Simulation summary

We ran rev-vdW-DF2 on the rhodium (211) surface with adsorbed SiH (A = 1.07 nm²) (remark: at best metastable in rev-vdW-DF2) and found that its work function (16.9 per nm²) is 4.36 eV and its mean Bader charge per adsorbate (16.9 per nm²) is 0.52 e.

We ran GGA-PBEsol on RP Sr2HfO4 (fully relaxed, space group P42/ncm, axes of the ideal Ruddlesden-Popper cell with a ≤ b) (remark: the same calculation in r2SCAN+rVV10 missed its lab check) and found that its soft-mode frequency along a is 131 cm-1, its soft-mode frequency along b is 131 cm-1, its soft-mode frequency along c is 156 cm-1, its soft-mode share of the ionic permittivity along a is 0.12, its soft-mode share of the ionic permittivity along b is 0.12 and its soft-mode share of the ionic permittivity along c is 0.23.

We ran r2SCAN+SOC + Boltzmann transport with a constant relaxation time on Hf2Ge (space group I4/mcm) (relaxed using the r2SCAN functional) (remark: the same calculation in r2SCAN missed its lab check on Hall coefficients for a constant mean free path; so anisotropic that a polycrystal's value can lie far from the mean) and found that its ordinary weak-field Hall coefficient at 295 K (negative if electron-like) (field along a) is 3.05 ×10⁻¹⁰ m³/C, its ordinary weak-field Hall coefficient at 295 K (negative if electron-like) (field along c) is 20.6 ×10⁻¹⁰ m³/C and its ordinary weak-field Hall coefficient at 295 K (negative if electron-like) (averaged over directions) is 8.90 ×10⁻¹⁰ m³/C.

When an O atom (bonded to 2 Ga and 1 Zn; 3.97 Å from the defect) at interstitial H (charge -1; as H on metal; nearest metals Zn at 1.6 Å, Zn at 1.7 Å, Zn at 2.4 Å, Zn at 2.8 Å and Ga at 3.5 Å) in amorphous oxide of Ga and Zn in the atomic ratio 2:1 is calculated with HSE06 on r2SCAN geometries (remark: such values missed their lab check; a learned potential made the glass; usually not the lowest form at this charge; includes a lasting rearrangement of the glass), the quadrupole coupling C_Q of ¹⁷O is 5.31 MHz.

We ran r2SCAN+rVV10//rev-vdW-DF2 on the formation of Al(CH3CH(CH2)CH3)F* and CH3CH(CH2)CH3* from Al(CH3CH(CH2)CH3)2F* on the Al3Ta(110) slab terminated by Al atoms (remark: this method puts whole depositions too far uphill) and found that its reaction energy (each species adsorbed separately) is 0.37 eV.

We ran r²SCAN on an excess hydrogen atom in a-TiN (in one cell, at the highest saddle of the easiest endless path, with nearby atoms N 1.31, N 1.37, Ti 2.07, Ti 2.13, Ti 2.36, Ti 2.54, Ti 2.58 Å away) (remark: a learned potential made the glass) and found that its Bader charge of H is 0.39 e, its rough partial volume of H is 1.9 Å³ and its largest displacement of a host atom (one of N) is 0.51 Å.

When the reaction H2O2 + Si(OH)2(GeH3)2 → Si(OH)2(OOH)(GeH3) + GeH4 in aqueous solution (1 M undissociated species in pure water, implicit solvent only) is calculated with PBE0-D3(BJ)/SMD//B3LYP-D4 (remark: checked against only a few measurements), the Gibbs energy of reaction at 25 °C is -69.9 kJ/mol.

We ran r2SCAN+rVV10 on an F atom (bonded to Si of the surface; one of 2 alike) of reacted ClF3 (split into CH3Cl (with CH3 from the slab, with no bond to the surface), CH3F (with CH3 from the slab, with no bond to the surface) and 2 × F (on Si)) on (101)-oriented α-cristobalite SiO2 with surface concentrations of 2.4 × 10¹⁴ OSi(CH3)3/cm² and 2.4 × 10¹⁴ OH/cm² (areal coverage of 0.61 per square nanometer) (remark: one of several forms of this termination; other products may be lower) and found that its bond length F-Si (to the surface) is 1.60 Å and its height above the adsorbate-free surface's top heavy atom is -1.5 Å.

When a Si dangling bond (backed by three Si, a centre of the Pb family) near the interface of SiO2 on a Si(110) substrate (0.7 Å into the Si from interface 2, total charge 0, reaction: Si• + HF → Si-F + H) is calculated with LC-ωPBE (remark: one path at one site in one model; the released atom ends up bonded, not free; an end point may not be fully relaxed; the path dips below its start; not checked against measurements), the reaction energy (final less initial state) is -0.28 eV.

We ran r2SCAN+rVV10 on a single Ta adatom on uncoated TiN(100) (unreacted adsorbed state) (remark: this method missed its lab check) and found that its binding energy against the free atom (positive if bound) is 4.18 eV.

When SiH3F_ads → SiH2F_ads + H_ads on silicon-terminated Mo5Si3(110) is calculated with rev-vdW-DF2 (remark: this method missed its lab check; the barrier may be too low, as DFT didn't follow the whole path; it probably has a faster way to split), the activation barrier from the adsorbed reactant is 0.03 eV and the energy of the transition state relative to the gas-phase reactant is -1.22 eV.

We ran HSEsol on interstitial O neighboring interstitial O in bixbyite indium sesquioxide (space group Ia-3) (lowest-energy structure taken separately for each charge) (remark: the pair may not be bound; not checked against measurements) and found that its transition level above valence band (+2/+1) is 0.79 eV, its pressure coefficient of the transition level's height above the valence band (+2/+1) is -1 meV/GPa and its pressure coefficient of the transition level's depth below the conduction band (+2/+1) is 35 meV/GPa.

We ran r2SCAN+rVV10 on the reaction Ru(EtCp)(dmpd) → C14H19Ru* + H* (by C-H scission; Ru(EtCp)(dmpd) = (2,4-dimethylpentadienyl)(ethylcyclopentadienyl)ruthenium) at a full inhibitor layer of aniline (bound by aniline → C6H6N* + ½ H2; 1.9 per nm²) on clean (0001) facet of Ru (supercell area of 1.57 nm²) (remark: not checked against measurements) and found that its transition-state energy (relative to the separated reactants) is -0.68 eV, its activation barrier (from the adsorbed state) is 0.41 eV, its shift of the transition-state energy by the inhibitor (inhibited less uninhibited surface, each at its best site) is 0.97 eV and its reaction energy (from the separated reactants to the adsorbed products) is -1.42 eV.

When an O vacancy with added H near the interface of amorphous SiO2 on amorphous InGaZnO4 (model 2) (3.2 Å into the amorphous InGaZnO4 from interface 1) is calculated with HSE06 (remark: one site in one model; a nearby site is lower; a lower state of another sort isn't counted; a lower structure may be missing; the passivant doesn't stay bonded at the defect; includes a wider rearrangement of the stack; an unsure charge correction; not checked against measurements), the binding energy (positive if bound) relative to interstitial H 5.0 Å into the amorphous InGaZnO4 (Fermi level at the VBM of amorphous InGaZnO4) is 1.75 eV.

We ran harmonic transition-state theory on optB88-vdW//rev-vdW-DF2 on the reaction TaCp(CO)* → Ta(Cp)* + CO* on Si-terminated TaSi2(10-12) (remark: the same calculation in rev-vdW-DF2 missed its lab check on barriers; the surface itself rearranges) and found that its log10 of the forward rate constant in s⁻¹ (200 °C) is 7.2, its log10 of the forward rate constant in s⁻¹ (300 °C) is 8.4 and its log10 of the forward rate constant in s⁻¹ (400 °C) is 9.2.

We ran rev-vdW-DF2//r2SCAN+rVV10 on the ligand transfer F* + B(CH3)3 → CH3* + BF(CH3)2, which hands CH3 to a top Hf atom (originally bonded to 5 F and 3 O) on fluorinated monoclinic HfO2(-111), with 18.3 F per nm² (1.31 nm² cell) (remark: r2SCAN+rVV10 missed its lab check on barriers; the starting site has a lower form; the surface is metastable, as it has a lower form) and found that its activation barrier (from the adsorbed state) is 1.32 eV, its transition-state energy (relative to the separated reactants) is 1.01 eV, its reverse barrier (from the adsorbed products) is 0.27 eV and its overall barrier (largest rise from any state to a later one, desorption included) is 1.32 eV.